Relaxed structures from a DFT study of Br at the Σ5 (210)[001] symmetric tilt grain boundary in bcc Mo

They can include metastable forms and reference structures, such as a clean host or a free molecule. Learned potentials proposed many of the starting structures, and made any amorphous part.

A slab (1 Br and 145 Mo atoms), relaxed in r2SCAN with the first 21 atoms held:
146
Lattice="12.6031 0 0 0 7.0453 0 0 0 38.36" pbc="T T F"
Mo 2.376 6.385 17.696
Mo 5.518 6.445 17.735
Mo 8.611 6.407 17.716
Mo 11.773 6.369 17.674
Mo 0.765 4.234 18.107
Mo 3.894 4.19 18.112
Mo 7.087 4.167 18.13
Mo 10.257 4.192 18.113
Mo 11.947 1.785 18.876
Mo 1.913 1.766 19.008
Mo 9.458 1.677 19.153
Mo 4.397 1.759 19.28
Mo 6.964 1.787 19.431
Mo 2.398 4.194 20.187
Mo 5.528 4.236 20.19
Mo 8.638 4.195 20.188
Mo 11.805 4.174 20.171
Mo 0.776 6.447 20.563
Mo 3.915 6.391 20.597
Mo 7.118 6.372 20.633
Mo 10.282 6.41 20.575
Mo 5.481 4.864 6.501
Mo 8.651 4.861 6.497
Mo 0.768 2.693 7.139
Mo 3.972 2.865 7.113
Mo 7.067 2.87 7.06
Mo 10.162 2.868 7.109
Mo 2.329 0.793 7.703
Mo 5.486 0.787 7.721
Mo 8.65 0.786 7.717
Mo 11.809 0.794 7.7
Mo 7.067 5.639 8.32
Mo 3.933 5.657 8.335
Mo 10.203 5.659 8.33
Mo 0.767 5.75 8.42
Mo 2.341 3.553 9.048
Mo 11.796 3.554 9.044
Mo 5.494 3.531 9.12
Mo 8.642 3.53 9.116
Mo 0.767 1.428 9.795
Mo 3.904 1.417 9.778
Mo 7.067 1.398 9.782
Mo 10.232 1.417 9.771
Mo 2.331 6.35 10.46
Mo 5.479 6.35 10.503
Mo 8.656 6.35 10.497
Mo 11.806 6.35 10.455
Mo 0.767 4.24 11.177
Mo 3.912 4.248 11.189
Mo 10.224 4.249 11.18
Mo 7.067 4.25 11.216
Mo 2.347 2.129 11.891
Mo 5.497 2.129 11.915
Mo 8.637 2.128 11.91
Mo 11.792 2.128 11.886
Mo 0.77 0.018 12.575
Mo 3.926 0.021 12.604
Mo 7.066 0.026 12.629
Mo 10.209 0.02 12.591
Mo 2.346 4.964 13.306
Mo 5.496 4.954 13.329
Mo 8.637 4.955 13.322
Mo 11.793 4.964 13.296
Mo 0.768 2.857 13.96
Mo 3.921 2.855 13.999
Mo 7.066 2.85 14.027
Mo 10.214 2.856 13.978
Mo 2.351 0.713 14.714
Mo 5.496 0.711 14.736
Mo 8.633 0.708 14.725
Mo 11.792 0.712 14.699
Mo 0.769 5.675 15.411
Mo 3.923 5.681 15.441
Mo 10.214 5.674 15.428
Mo 7.065 5.685 15.47
Mo 5.485 3.544 16.111
Mo 8.659 3.546 16.102
Mo 2.324 3.555 16.085
Mo 11.808 3.55 16.071
Mo 0.764 1.405 16.666
Mo 10.239 1.411 16.7
Mo 3.874 1.421 16.77
Mo 7.081 1.432 16.865
Mo 11.81 1.435 21.435
Mo 2.418 1.424 21.523
Mo 5.528 1.409 21.632
Mo 8.657 1.412 21.602
Mo 0.806 3.545 22.186
Mo 10.235 3.548 22.197
Mo 3.969 3.558 22.214
Mo 7.088 3.552 22.23
Mo 11.831 5.687 22.827
Mo 2.37 5.683 22.856
Mo 5.523 5.677 22.89
Mo 8.681 5.676 22.872
Mo 0.798 0.711 23.562
Mo 3.942 0.714 23.584
Mo 7.102 0.714 23.602
Mo 10.262 0.708 23.575
Mo 2.374 2.856 24.297
Mo 5.524 2.857 24.338
Mo 8.68 2.858 24.321
Mo 11.829 2.853 24.268
Mo 0.798 4.954 24.968
Mo 3.947 4.966 24.996
Mo 7.103 4.966 25.007
Mo 10.258 4.956 24.977
Mo 2.368 0.025 25.69
Mo 5.523 0.02 25.733
Mo 8.688 0.024 25.706
Mo 11.831 0.028 25.667
Mo 0.798 2.129 26.382
Mo 3.947 2.129 26.41
Mo 7.104 2.128 26.417
Mo 10.258 2.128 26.387
Mo 5.526 4.247 27.122
Mo 2.384 4.252 27.1
Mo 8.671 4.252 27.111
Mo 11.83 4.252 27.081
Mo 0.815 6.35 27.795
Mo 10.241 6.35 27.802
Mo 3.963 6.357 27.853
Mo 7.09 6.358 27.858
Mo 2.379 1.423 28.516
Mo 5.526 1.42 28.529
Mo 8.677 1.423 28.524
Mo 11.83 1.399 28.517
Mo 0.799 3.529 29.172
Mo 10.258 3.529 29.177
Mo 3.946 3.555 29.239
Mo 7.108 3.557 29.243
Mo 2.343 5.66 29.946
Mo 5.526 5.657 29.892
Mo 11.831 5.642 29.984
Mo 8.713 5.661 29.952
Mo 0.811 0.793 30.578
Mo 3.961 0.825 30.639
Mo 7.092 0.828 30.642
Mo 10.246 0.792 30.583
Mo 5.528 2.786 31.163
Mo 2.318 2.866 31.185
Mo 8.74 2.87 31.189
Mo 11.831 2.872 31.233
Mo 0.815 4.871 31.79
Mo 10.246 4.87 31.794
Br 5.524 6.496 32.43

A slab (1 Br and 146 Mo atoms), relaxed in r2SCAN with the first 21 atoms held:
147
Lattice="12.6031 0 0 0 7.0453 0 0 0 38.36" pbc="T T F"
Mo 2.376 6.385 17.696
Mo 5.518 6.445 17.735
Mo 8.611 6.407 17.716
Mo 11.773 6.369 17.674
Mo 0.765 4.234 18.107
Mo 3.894 4.19 18.112
Mo 7.087 4.167 18.13
Mo 10.257 4.192 18.113
Mo 11.947 1.785 18.876
Mo 1.913 1.766 19.008
Mo 9.458 1.677 19.153
Mo 4.397 1.759 19.28
Mo 6.964 1.787 19.431
Mo 2.398 4.194 20.187
Mo 5.528 4.236 20.19
Mo 8.638 4.195 20.188
Mo 11.805 4.174 20.171
Mo 0.776 6.447 20.563
Mo 3.915 6.391 20.597
Mo 7.118 6.372 20.633
Mo 10.282 6.41 20.575
Br 2.364 1.841 5.191
Mo 5.481 4.819 6.492
Mo 8.655 4.869 6.503
Mo 3.999 2.895 7.01
Mo 0.688 2.686 7.114
Mo 7.067 2.862 7.073
Mo 10.175 2.877 7.122
Mo 2.324 0.695 7.687
Mo 5.495 0.786 7.735
Mo 8.656 0.779 7.718
Mo 11.799 0.783 7.707
Mo 3.934 5.635 8.332
Mo 7.077 5.638 8.331
Mo 10.2 5.658 8.341
Mo 0.777 5.72 8.408
Mo 2.344 3.543 9.035
Mo 5.52 3.542 9.146
Mo 8.644 3.527 9.12
Mo 11.773 3.559 9.074
Mo 3.902 1.418 9.739
Mo 0.773 1.42 9.771
Mo 7.064 1.395 9.782
Mo 10.234 1.415 9.776
Mo 2.333 6.348 10.448
Mo 5.477 6.348 10.509
Mo 8.653 6.345 10.498
Mo 11.809 6.345 10.463
Mo 0.769 4.232 11.173
Mo 3.91 4.24 11.178
Mo 7.062 4.243 11.215
Mo 10.223 4.244 11.192
Mo 2.348 2.121 11.882
Mo 5.496 2.125 11.919
Mo 8.636 2.123 11.916
Mo 11.793 2.124 11.89
Mo 0.772 0.015 12.567
Mo 3.923 0.018 12.593
Mo 7.064 0.022 12.628
Mo 10.212 0.02 12.592
Mo 5.495 4.95 13.331
Mo 2.349 4.958 13.3
Mo 8.641 4.952 13.326
Mo 11.797 4.959 13.298
Mo 7.065 2.847 14.025
Mo 0.77 2.852 13.956
Mo 3.919 2.851 13.995
Mo 10.216 2.851 13.981
Mo 2.352 0.708 14.71
Mo 5.494 0.707 14.736
Mo 8.632 0.704 14.729
Mo 11.793 0.708 14.7
Mo 0.77 5.672 15.408
Mo 3.923 5.679 15.438
Mo 10.213 5.672 15.426
Mo 7.065 5.682 15.47
Mo 5.485 3.542 16.112
Mo 8.66 3.544 16.106
Mo 11.809 3.548 16.072
Mo 2.324 3.552 16.084
Mo 0.765 1.405 16.665
Mo 10.241 1.409 16.7
Mo 3.874 1.419 16.768
Mo 7.083 1.43 16.862
Mo 11.807 1.436 21.444
Mo 2.417 1.423 21.524
Mo 5.529 1.41 21.633
Mo 8.656 1.415 21.605
Mo 0.802 3.543 22.18
Mo 7.088 3.55 22.226
Mo 3.967 3.557 22.212
Mo 10.234 3.552 22.195
Mo 11.829 5.688 22.836
Mo 2.368 5.683 22.859
Mo 5.521 5.677 22.888
Mo 8.68 5.679 22.877
Mo 0.795 0.712 23.564
Mo 3.939 0.713 23.582
Mo 7.102 0.715 23.604
Mo 10.263 0.71 23.569
Mo 2.37 2.856 24.297
Mo 5.522 2.864 24.341
Mo 8.679 2.86 24.326
Mo 11.828 2.855 24.279
Mo 0.795 4.948 24.959
Mo 3.942 4.965 24.992
Mo 7.101 4.963 24.992
Mo 10.257 4.959 24.981
Mo 2.364 0.03 25.695
Mo 5.521 0.027 25.722
Mo 8.683 0.025 25.714
Mo 11.832 0.03 25.681
Mo 0.797 2.135 26.387
Mo 3.942 2.124 26.401
Mo 7.101 2.133 26.417
Mo 10.257 2.124 26.395
Mo 2.371 4.255 27.1
Mo 5.529 4.255 27.125
Mo 8.672 4.254 27.118
Mo 11.826 4.253 27.092
Mo 0.796 6.348 27.771
Mo 7.101 6.346 27.824
Mo 3.958 6.353 27.829
Mo 10.241 6.351 27.822
Mo 2.376 1.409 28.536
Mo 5.536 1.426 28.535
Mo 8.666 1.425 28.53
Mo 11.822 1.408 28.531
Mo 0.798 3.533 29.183
Mo 3.951 3.528 29.197
Mo 10.248 3.527 29.192
Mo 7.1 3.57 29.246
Mo 2.379 5.657 29.972
Mo 5.527 5.7 29.957
Mo 8.673 5.699 29.953
Mo 11.82 5.655 29.968
Mo 0.798 0.771 30.572
Mo 3.967 0.806 30.61
Mo 7.1 0.768 30.575
Mo 10.231 0.805 30.605
Mo 5.474 2.875 31.192
Mo 8.726 2.873 31.19
Mo 2.351 2.885 31.272
Mo 11.846 2.883 31.269
Mo 3.91 4.894 31.801
Mo 10.29 4.894 31.797
Mo 0.795 4.778 31.854

A slab (146 Mo atoms), relaxed in r2SCAN with the first 21 atoms held:
146
Lattice="12.6031 0 0 0 7.0453 0 0 0 38.36" pbc="T T F"
Mo 2.376 6.385 17.696
Mo 5.518 6.445 17.735
Mo 8.611 6.407 17.716
Mo 11.773 6.369 17.674
Mo 0.765 4.234 18.107
Mo 3.894 4.19 18.112
Mo 7.087 4.167 18.13
Mo 10.257 4.192 18.113
Mo 11.947 1.785 18.876
Mo 1.913 1.766 19.008
Mo 9.458 1.677 19.153
Mo 4.397 1.759 19.28
Mo 6.964 1.787 19.431
Mo 2.398 4.194 20.187
Mo 5.528 4.236 20.19
Mo 8.638 4.195 20.188
Mo 11.805 4.174 20.171
Mo 0.776 6.447 20.563
Mo 3.915 6.391 20.597
Mo 7.118 6.372 20.633
Mo 10.282 6.41 20.575
Mo 5.481 4.863 6.501
Mo 8.651 4.861 6.497
Mo 0.768 2.692 7.139
Mo 3.972 2.865 7.113
Mo 7.067 2.87 7.06
Mo 10.162 2.868 7.109
Mo 2.329 0.792 7.703
Mo 5.486 0.787 7.721
Mo 8.65 0.786 7.717
Mo 11.809 0.793 7.7
Mo 7.067 5.638 8.32
Mo 3.933 5.657 8.335
Mo 10.203 5.659 8.33
Mo 0.767 5.75 8.42
Mo 2.341 3.553 9.048
Mo 11.796 3.554 9.044
Mo 5.494 3.531 9.12
Mo 8.642 3.53 9.116
Mo 0.768 1.428 9.794
Mo 3.904 1.416 9.778
Mo 7.067 1.398 9.782
Mo 10.232 1.417 9.771
Mo 2.332 6.349 10.46
Mo 5.479 6.35 10.503
Mo 8.656 6.35 10.497
Mo 11.806 6.35 10.455
Mo 0.768 4.24 11.176
Mo 3.912 4.248 11.189
Mo 10.225 4.249 11.18
Mo 7.067 4.25 11.216
Mo 2.347 2.129 11.891
Mo 5.497 2.128 11.915
Mo 8.637 2.128 11.91
Mo 11.792 2.128 11.886
Mo 0.77 0.018 12.575
Mo 3.926 0.021 12.603
Mo 7.066 0.027 12.628
Mo 10.209 0.02 12.59
Mo 2.347 4.964 13.306
Mo 5.496 4.954 13.329
Mo 8.637 4.955 13.322
Mo 11.793 4.964 13.296
Mo 0.768 2.857 13.96
Mo 3.921 2.855 13.999
Mo 7.067 2.85 14.027
Mo 10.214 2.857 13.978
Mo 2.351 0.713 14.714
Mo 5.496 0.711 14.736
Mo 8.633 0.708 14.724
Mo 11.792 0.713 14.699
Mo 0.769 5.676 15.411
Mo 3.923 5.681 15.441
Mo 10.214 5.675 15.427
Mo 7.066 5.685 15.47
Mo 5.486 3.545 16.111
Mo 8.66 3.546 16.103
Mo 2.324 3.555 16.086
Mo 11.808 3.551 16.072
Mo 0.764 1.407 16.666
Mo 10.239 1.411 16.7
Mo 3.874 1.42 16.77
Mo 7.082 1.431 16.866
Mo 11.807 1.437 21.443
Mo 2.418 1.423 21.523
Mo 5.529 1.407 21.633
Mo 8.655 1.413 21.605
Mo 0.803 3.545 22.18
Mo 7.088 3.547 22.226
Mo 3.968 3.559 22.217
Mo 10.233 3.555 22.202
Mo 11.827 5.688 22.834
Mo 2.371 5.683 22.858
Mo 5.524 5.676 22.887
Mo 8.677 5.677 22.875
Mo 0.795 0.711 23.563
Mo 3.941 0.711 23.58
Mo 7.102 0.718 23.608
Mo 10.262 0.709 23.567
Mo 2.371 2.853 24.296
Mo 5.525 2.861 24.343
Mo 8.677 2.857 24.329
Mo 11.827 2.852 24.277
Mo 0.795 4.95 24.96
Mo 3.943 4.968 25.003
Mo 7.101 4.963 24.988
Mo 10.257 4.964 24.992
Mo 2.364 0.026 25.694
Mo 5.527 0.02 25.723
Mo 8.678 0.019 25.715
Mo 11.832 0.027 25.679
Mo 0.797 2.142 26.388
Mo 3.946 2.12 26.394
Mo 7.101 2.141 26.425
Mo 10.254 2.119 26.387
Mo 5.527 4.249 27.137
Mo 8.675 4.248 27.131
Mo 2.369 4.258 27.087
Mo 11.829 4.256 27.079
Mo 0.797 6.356 27.773
Mo 3.946 6.361 27.848
Mo 7.101 6.352 27.814
Mo 10.253 6.36 27.84
Mo 2.392 1.424 28.515
Mo 5.534 1.413 28.544
Mo 8.669 1.412 28.539
Mo 11.807 1.423 28.509
Mo 3.969 3.542 29.175
Mo 10.232 3.542 29.169
Mo 0.799 3.568 29.171
Mo 7.101 3.583 29.266
Mo 2.409 5.622 29.959
Mo 11.792 5.62 29.954
Mo 5.518 5.684 29.988
Mo 8.683 5.684 29.985
Mo 0.798 0.673 30.576
Mo 3.928 0.801 30.625
Mo 7.1 0.76 30.561
Mo 10.271 0.801 30.617
Mo 2.347 2.871 31.229
Mo 5.434 2.88 31.182
Mo 8.767 2.879 31.179
Mo 11.853 2.869 31.227
Mo 3.916 4.887 31.82
Mo 10.287 4.887 31.816
Mo 0.8 1.748 32.754
